Simulation summary

Within r2SCAN+U, CsF6MgPu (Imma, no. 74) is found to have a site-resolved magnetic moment (Pu) of 4.42 Bohr magnetons.